Calculated properties

Formula  Symmetry  Case  Functional  Remark  Result
strontium aluminum arsenide (Sr3Al2As4)  C2/c, monoclinic  negative charge carriers (e⁻)  HSE06 with spin–orbit coupling  -  thermoelectric power at 600 K and a carrier density of 1e+18 cm⁻³ -625 μV/K; thermoelectric power at 600 K and a carrier density of 1e+19 cm⁻³ -428 μV/K; thermoelectric power at 600 K and a carrier density of 1e+20 cm⁻³ -244 μV/K; thermoelectric power at 600 K and a carrier density of 1e+21 cm⁻³ -102 μV/K
kotoite-type cadmium orthoborate  -  negative charge carriers (e⁻)  r2SCAN with spin–orbit coupling  -  thermoelectric power at 600 K and a carrier density of 1e+18 cm⁻³ -458 μV/K; thermoelectric power at 600 K and a carrier density of 1e+19 cm⁻³ -264 μV/K; thermoelectric power at 600 K and a carrier density of 1e+20 cm⁻³ -100 μV/K
KHTeOF4  P2_1, monoclinic  negative charge carriers (e⁻)  r2SCAN with spin–orbit coupling  -  thermoelectric power at 600 K and a carrier density of 1e+18 cm⁻³ -658 μV/K; thermoelectric power at 600 K and a carrier density of 1e+19 cm⁻³ -460 μV/K; thermoelectric power at 600 K and a carrier density of 1e+20 cm⁻³ -267 μV/K; thermoelectric power at 600 K and a carrier density of 1e+21 cm⁻³ -103 μV/K
yttrium bismuth oxide (YBiO3)  C2/m, monoclinic  negative charge carriers (e⁻)  HSE06 with spin–orbit coupling  -  thermoelectric power at 600 K and a carrier density of 1e+18 cm⁻³ -631 μV/K; thermoelectric power at 600 K and a carrier density of 1e+19 cm⁻³ -433 μV/K; thermoelectric power at 600 K and a carrier density of 1e+20 cm⁻³ -241 μV/K; thermoelectric power at 600 K and a carrier density of 1e+21 cm⁻³ -92 μV/K
AuGe2S2  C2/m, monoclinic  valence-band holes  HSE06 with spin–orbit coupling  -  thermoelectric power at 600 K and a carrier density of 1e+18 cm⁻³ 22 μV/K; thermoelectric power at 600 K and a carrier density of 1e+19 cm⁻³ 22 μV/K; thermoelectric power at 600 K and a carrier density of 1e+20 cm⁻³ 22 μV/K; thermoelectric power at 600 K and a carrier density of 1e+21 cm⁻³ 16 μV/K
Sn3SeS3  P2_1/m, monoclinic  valence-band holes  r2SCAN with spin–orbit coupling  The undoped crystal's own electrons and holes change the coefficient by 10 μV/K or more up to 10¹⁹ per cm³ at 300 K, up to 10²⁰ at 600 K and up to 10²⁰ at 900 K, and the second set's often at heavier doping and lower temperature too. Those values, of which some even have their sign reversed, hang on the overlap, and on giving electrons and holes the same relaxation time. r2SCAN can close a real gap. HSE06 gives these bands a gap of 0.20 eV  thermoelectric power at 600 K and a carrier density of 1e+18 cm⁻³ 11 μV/K; thermoelectric power at 600 K and a carrier density of 1e+19 cm⁻³ 27 μV/K; thermoelectric power at 600 K and a carrier density of 1e+20 cm⁻³ 81 μV/K; thermoelectric power at 600 K and a carrier density of 1e+21 cm⁻³ 22 μV/K
Cd(C4H3N2Cl)2(SCN)2  P-1  holes  HSE06 with spin–orbit coupling  The holes are so heavy that they may hop rather than move in bands, which the calculation assumes  thermoelectric power at 600 K and a carrier density of 1e+18 cm⁻³ 752 μV/K; thermoelectric power at 600 K and a carrier density of 1e+19 cm⁻³ 553 μV/K; thermoelectric power at 600 K and a carrier density of 1e+20 cm⁻³ 354 μV/K; thermoelectric power at 600 K and a carrier density of 1e+21 cm⁻³ 145 μV/K
strontium yttrium scandium telluride (SrYScTe4)  P2/m, monoclinic  negative charge carriers (e⁻)  HSE06 with spin–orbit coupling  -  thermoelectric power at 600 K and a carrier density of 1e+18 cm⁻³ -555 μV/K; thermoelectric power at 600 K and a carrier density of 1e+19 cm⁻³ -360 μV/K; thermoelectric power at 600 K and a carrier density of 1e+20 cm⁻³ -187 μV/K; thermoelectric power at 600 K and a carrier density of 1e+21 cm⁻³ -71 μV/K
SrB2O4 (strontium metaborate)  P2_1/c, monoclinic  valence-band holes  r2SCAN with spin–orbit coupling  The holes are so heavy that they may hop rather than move in bands, which the calculation assumes  thermoelectric power at 600 K and a carrier density of 1e+18 cm⁻³ 836 μV/K; thermoelectric power at 600 K and a carrier density of 1e+19 cm⁻³ 638 μV/K; thermoelectric power at 600 K and a carrier density of 1e+20 cm⁻³ 439 μV/K; thermoelectric power at 600 K and a carrier density of 1e+21 cm⁻³ 240 μV/K
AuGeP  C2, monoclinic  valence-band holes  r2SCAN with spin–orbit coupling  The undoped crystal's own electrons and holes change the coefficient by 10 μV/K or more up to 10¹⁸ per cm³ at 600 K and up to 10¹⁹ at 900 K, and the second set's often at heavier doping and lower temperature too. Those values hang on the gap, and on giving electrons and holes the same relaxation time. r2SCAN usually makes a gap too narrow. HSE06 gives these bands a gap of 0.57 eV  thermoelectric power at 600 K and a carrier density of 1e+18 cm⁻³ 303 μV/K; thermoelectric power at 600 K and a carrier density of 1e+19 cm⁻³ 388 μV/K; thermoelectric power at 600 K and a carrier density of 1e+20 cm⁻³ 216 μV/K; thermoelectric power at 600 K and a carrier density of 1e+21 cm⁻³ 86 μV/K
cubic dirubidium telluride  -  valence-band holes  HSE06 with spin–orbit coupling  The holes are so heavy that they may hop rather than move in bands, which the calculation assumes  thermoelectric power at 600 K and a carrier density of 1e+18 cm⁻³ 785 μV/K; thermoelectric power at 600 K and a carrier density of 1e+19 cm⁻³ 586 μV/K; thermoelectric power at 600 K and a carrier density of 1e+20 cm⁻³ 388 μV/K; thermoelectric power at 600 K and a carrier density of 1e+21 cm⁻³ 188 μV/K
V2O5 (vanadia)  Pnma, orthorhombic  negative charge carriers (e⁻)  r2SCAN with spin–orbit coupling  -  thermoelectric power at 600 K and a carrier density of 1e+18 cm⁻³ -763 μV/K; thermoelectric power at 600 K and a carrier density of 1e+19 cm⁻³ -564 μV/K; thermoelectric power at 600 K and a carrier density of 1e+20 cm⁻³ -367 μV/K; thermoelectric power at 600 K and a carrier density of 1e+21 cm⁻³ -174 μV/K
Ge7Si9  P1, triclinic  negative charge carriers (e⁻)  HSE06 with spin–orbit coupling  -  thermoelectric power at 600 K and a carrier density of 1e+18 cm⁻³ -597 μV/K; thermoelectric power at 600 K and a carrier density of 1e+19 cm⁻³ -399 μV/K; thermoelectric power at 600 K and a carrier density of 1e+20 cm⁻³ -208 μV/K; thermoelectric power at 600 K and a carrier density of 1e+21 cm⁻³ -73 μV/K
PdSiSe3  C2/m, monoclinic  negative charge carriers (e⁻)  HSE06 with spin–orbit coupling  -  thermoelectric power at 600 K and a carrier density of 1e+18 cm⁻³ -569 μV/K; thermoelectric power at 600 K and a carrier density of 1e+19 cm⁻³ -372 μV/K; thermoelectric power at 600 K and a carrier density of 1e+20 cm⁻³ -192 μV/K; thermoelectric power at 600 K and a carrier density of 1e+21 cm⁻³ -77 μV/K
titanium tin sulfide (TiSnS3)  Pnma, orthorhombic  negative charge carriers (e⁻)  HSE06 with spin–orbit coupling  -  thermoelectric power at 600 K and a carrier density of 1e+18 cm⁻³ -683 μV/K; thermoelectric power at 600 K and a carrier density of 1e+19 cm⁻³ -494 μV/K; thermoelectric power at 600 K and a carrier density of 1e+20 cm⁻³ -297 μV/K; thermoelectric power at 600 K and a carrier density of 1e+21 cm⁻³ -122 μV/K
ThGeO4 (thorium orthogermanate)  I4_1/a, tetragonal  negative charge carriers (e⁻)  HSE06 with spin–orbit coupling  -  thermoelectric power at 600 K and a carrier density of 1e+18 cm⁻³ -513 μV/K; thermoelectric power at 600 K and a carrier density of 1e+19 cm⁻³ -319 μV/K; thermoelectric power at 600 K and a carrier density of 1e+20 cm⁻³ -159 μV/K; thermoelectric power at 600 K and a carrier density of 1e+21 cm⁻³ -112 μV/K
Pt2GeO6  C2/m, monoclinic  valence-band holes  HSE06 with spin–orbit coupling  -  thermoelectric power at 600 K and a carrier density of 1e+18 cm⁻³ 783 μV/K; thermoelectric power at 600 K and a carrier density of 1e+19 cm⁻³ 584 μV/K; thermoelectric power at 600 K and a carrier density of 1e+20 cm⁻³ 386 μV/K; thermoelectric power at 600 K and a carrier density of 1e+21 cm⁻³ 194 μV/K
intermetallic PtBe5  F-43m, cubic  valence-band holes  HSE06 with spin–orbit coupling  -  thermoelectric power at 600 K and a carrier density of 1e+18 cm⁻³ 195 μV/K; thermoelectric power at 600 K and a carrier density of 1e+19 cm⁻³ 300 μV/K; thermoelectric power at 600 K and a carrier density of 1e+20 cm⁻³ 212 μV/K; thermoelectric power at 600 K and a carrier density of 1e+21 cm⁻³ 69 μV/K
AlSrSiN3  P2_1, monoclinic  valence-band holes  HSE06 with spin–orbit coupling  -  thermoelectric power at 600 K and a carrier density of 1e+18 cm⁻³ 613 μV/K; thermoelectric power at 600 K and a carrier density of 1e+19 cm⁻³ 416 μV/K; thermoelectric power at 600 K and a carrier density of 1e+20 cm⁻³ 225 μV/K; thermoelectric power at 600 K and a carrier density of 1e+21 cm⁻³ 84 μV/K
CaSrAs2O7  P-1, triclinic  valence-band holes  HSE06 with spin–orbit coupling  The holes are so heavy that they may hop rather than move in bands, which the calculation assumes  thermoelectric power at 600 K and a carrier density of 1e+18 cm⁻³ 812 μV/K; thermoelectric power at 600 K and a carrier density of 1e+19 cm⁻³ 614 μV/K; thermoelectric power at 600 K and a carrier density of 1e+20 cm⁻³ 415 μV/K; thermoelectric power at 600 K and a carrier density of 1e+21 cm⁻³ 217 μV/K
Si-wadeite (potassium tetrasilicate)  -  valence-band holes  r2SCAN with spin–orbit coupling  -  thermoelectric power at 600 K and a carrier density of 1e+18 cm⁻³ 767 μV/K; thermoelectric power at 600 K and a carrier density of 1e+19 cm⁻³ 568 μV/K; thermoelectric power at 600 K and a carrier density of 1e+20 cm⁻³ 370 μV/K; thermoelectric power at 600 K and a carrier density of 1e+21 cm⁻³ 176 μV/K
CaGaGe  P63/mmc  holes  HSE06 with spin–orbit coupling  -  thermoelectric power at 600 K and a carrier density of 1e+18 cm⁻³ -32 μV/K; thermoelectric power at 600 K and a carrier density of 1e+19 cm⁻³ -32 μV/K; thermoelectric power at 600 K and a carrier density of 1e+20 cm⁻³ -31 μV/K; thermoelectric power at 600 K and a carrier density of 1e+21 cm⁻³ -15 μV/K
silver zinc gallium sulfide (AgZn2GaS4)  I-42m, tetragonal  negative charge carriers (e⁻)  r2SCAN with spin–orbit coupling  -  thermoelectric power at 600 K and a carrier density of 1e+18 cm⁻³ -374 μV/K; thermoelectric power at 600 K and a carrier density of 1e+19 cm⁻³ -187 μV/K; thermoelectric power at 600 K and a carrier density of 1e+20 cm⁻³ -60 μV/K
magnesium scandium hafnium oxide (MgSc2HfO6)  R3, rhombohedral  negative charge carriers (e⁻)  r2SCAN with spin–orbit coupling  -  thermoelectric power at 600 K and a carrier density of 1e+18 cm⁻³ -869 μV/K; thermoelectric power at 600 K and a carrier density of 1e+19 cm⁻³ -671 μV/K; thermoelectric power at 600 K and a carrier density of 1e+20 cm⁻³ -473 μV/K; thermoelectric power at 600 K and a carrier density of 1e+21 cm⁻³ -275 μV/K
ZnSb2  P21/c  electrons  r2SCAN with spin–orbit coupling  The undoped crystal's own electrons and holes change the coefficient by 10 μV/K or more up to 10¹⁸ per cm³ at 600 K and up to 10¹⁹ at 900 K, and the second set's often at heavier doping and lower temperature too. Those values hang on the gap, and on giving electrons and holes the same relaxation time. r2SCAN usually makes a gap too narrow. HSE06 gives these bands a gap of 0.80 eV  thermoelectric power at 600 K and a carrier density of 1e+18 cm⁻³ -481 μV/K; thermoelectric power at 600 K and a carrier density of 1e+19 cm⁻³ -355 μV/K; thermoelectric power at 600 K and a carrier density of 1e+20 cm⁻³ -187 μV/K; thermoelectric power at 600 K and a carrier density of 1e+21 cm⁻³ -56 μV/K
Sn2SiF8  C2/m, monoclinic  negative charge carriers (e⁻)  HSE06 with spin–orbit coupling  -  thermoelectric power at 600 K and a carrier density of 1e+18 cm⁻³ -732 μV/K; thermoelectric power at 600 K and a carrier density of 1e+19 cm⁻³ -533 μV/K; thermoelectric power at 600 K and a carrier density of 1e+20 cm⁻³ -335 μV/K; thermoelectric power at 600 K and a carrier density of 1e+21 cm⁻³ -136 μV/K
rocksalt caesium bromide  Fm-3m, cubic  valence-band holes  HSE06 with spin–orbit coupling  -  thermoelectric power at 600 K and a carrier density of 1e+18 cm⁻³ 824 μV/K; thermoelectric power at 600 K and a carrier density of 1e+19 cm⁻³ 626 μV/K; thermoelectric power at 600 K and a carrier density of 1e+20 cm⁻³ 428 μV/K; thermoelectric power at 600 K and a carrier density of 1e+21 cm⁻³ 232 μV/K
strontium calcium indium arsenide (Sr2CaIn2As4)  C2/m, monoclinic  negative charge carriers (e⁻)  HSE06 with spin–orbit coupling  -  thermoelectric power at 600 K and a carrier density of 1e+18 cm⁻³ -510 μV/K; thermoelectric power at 600 K and a carrier density of 1e+19 cm⁻³ -318 μV/K; thermoelectric power at 600 K and a carrier density of 1e+20 cm⁻³ -159 μV/K; thermoelectric power at 600 K and a carrier density of 1e+21 cm⁻³ -46 μV/K
tetragonal Pb2CsCl5  -  valence-band holes  HSE06 with spin–orbit coupling  -  thermoelectric power at 600 K and a carrier density of 1e+18 cm⁻³ 794 μV/K; thermoelectric power at 600 K and a carrier density of 1e+19 cm⁻³ 595 μV/K; thermoelectric power at 600 K and a carrier density of 1e+20 cm⁻³ 396 μV/K; thermoelectric power at 600 K and a carrier density of 1e+21 cm⁻³ 195 μV/K
yttrium silver oxide (YAgO2)  P6_3/mmc, hexagonal  valence-band holes  HSE06 with spin–orbit coupling  -  thermoelectric power at 600 K and a carrier density of 1e+18 cm⁻³ 843 μV/K; thermoelectric power at 600 K and a carrier density of 1e+19 cm⁻³ 644 μV/K; thermoelectric power at 600 K and a carrier density of 1e+20 cm⁻³ 446 μV/K; thermoelectric power at 600 K and a carrier density of 1e+21 cm⁻³ 245 μV/K
copper scandium sulfide (CuScS2)  P3m1, trigonal  valence-band holes  HSE06 with spin–orbit coupling  -  thermoelectric power at 600 K and a carrier density of 1e+18 cm⁻³ 669 μV/K; thermoelectric power at 600 K and a carrier density of 1e+19 cm⁻³ 470 μV/K; thermoelectric power at 600 K and a carrier density of 1e+20 cm⁻³ 274 μV/K; thermoelectric power at 600 K and a carrier density of 1e+21 cm⁻³ 102 μV/K
Zn2TiO4  Imma  electrons  HSE06 with spin–orbit coupling  -  thermoelectric power at 600 K and a carrier density of 1e+18 cm⁻³ -611 μV/K; thermoelectric power at 600 K and a carrier density of 1e+19 cm⁻³ -414 μV/K; thermoelectric power at 600 K and a carrier density of 1e+20 cm⁻³ -228 μV/K; thermoelectric power at 600 K and a carrier density of 1e+21 cm⁻³ -96 μV/K